DFT results

[r2SCAN meta-GGA] Bi2KRb3O5 in No. 8: formation energy relative to the convex hull = 34 meV atom⁻¹, cohesive energy per atom = 3.43 eV atom⁻¹, theoretical density = 5.05 g/cc, formation energy E_f calculated with spin–orbit coupling (SOC) = -1.391 eV atom⁻¹
[r2SCAN meta-GGA] Sr2Mg6Zn3 in P-62m: 4d-projected local density of states at the Fermi level per eV per strontium atom = 1.17, 3d-projected local density of states at the Fermi level per eV per zinc atom = 0.005
[r2SCAN+rVV10] PuInMgCl6 in No. 163: calculated direct band gap = 1.08 eV, bandgap calculated with spin–orbit coupling (SOC) = 0.93 eV
[r2SCAN meta-GGA] Ca3In2Si3O12 in Ia-3d: occupation n_5s per In atom = 0.5, VBM-referenced center of mass of the occupied In 5s partial DOS = -5.35 eV, occupation n_5p per In atom = 0.7, VBM-referenced center of mass of the occupied In 5p partial DOS = -3.57 eV, occupation n_3p per Si atom = 0.9, VBM-referenced center of mass of the occupied Si 3p partial DOS = -3.63 eV
[r2SCAN meta-GGA] Ca6MgZn in I4/mmm: E_f = -0.06 eV atom⁻¹
[r2SCAN meta-GGA] Sc3PSe2 in No. 12: V/N = 19.9 Å^3/atom
[r2SCAN meta-GGA] Rh8SnSb2 in Immm: occupation n_4d per Rh atom = 8.4, centroid of the occupied Rh 4d PDOS (EF = 0) = -2.56 eV, occupation n_5s per Sn atom = 1.3, centroid of the occupied Sn 5s PDOS (EF = 0) = -8.58 eV, occupation n_5p per Sn atom = 2.6, centroid of the occupied Sn 5p PDOS (EF = 0) = -4.30 eV
[r2SCAN+rVV10] ZnTl2GeCl6 in No. 148: effective mass of holes in the a–b plane = 0.84 m0, mh* along c = 0.94 m0
[r2SCAN+rVV10] CePbCs2Se4 in No. 10: E_f = -1.48 eV atom⁻¹
[r2SCAN+U] NiGaCrO4 in P4122: V/N = 10.1 Å^3/atom
[r2SCAN meta-GGA] Cu4PdLa in No. 187: E_f = -0.28 eV atom⁻¹
[r2SCAN meta-GGA] ScMnCuSe3 in No. 11 (remark: elastically unstable): theoretical density = 5.50 g/cc